Crystal  Space group  Case  Method  Result
SrPt(PO4)2  C2/m, #12  -  r2SCAN+rVV10  V/N 12 Å^3/atom
RbCaAs  P4/nmm, #129  -  r²SCAN  V/N 35 Å^3/atom
Ni5SiB  P4/nbm  (103) surface, no spin  r²SCAN  surface energy per unit area 2.4 J/m²
Zn8In8Al7BO32  Fmm2  -  r2SCANh  theoretical E_g (with SOC) 3.16 eV; calculated density 5.69 g/cm³; decomposition energy (negative if stable) 106 meV atom⁻¹
Ta3Al2N  P4_132, #213  -  RPBE  RPBE adsorption energy of O -2.474 eV
HfZrO  P2_1/c, #14  -  r²SCAN  E_surf for the lowest-energy termination of the most easily formed face 1.60 J/m²; work function of the most stable termination of the lowest-energy surface 3.48 eV
ordered BiSe0.5S2.5  Cmcm, #63  -  HSE  theoretical E_g (direct) 0.48 eV
ordered BeTe0.5Se0.5  I-42d, #122  -  G₀W₀@r2SCAN  offset of the lowest direct bandgap above the fundamental bandgap in one-shot GW before excitonic corrections 0.00 eV